Sn₃Zn₃SbP₅ [Cm] by hybrid DFT (HSE06) (remark: doubtful: it includes the strain energy of another functional's geometry) -> formation energy referenced to the R3m phases of ZnSnP₂ and ZnSnSb₂ 38.60 meV per atom
Zn3Sn3Sb4P2 [Cm] by hybrid DFT (HSE06) (remark: doubtful: it includes the strain energy of another functional's geometry) -> formation energy referenced to the R3m phases of ZnSnP₂ and ZnSnSb₂ 26.55 meV per atom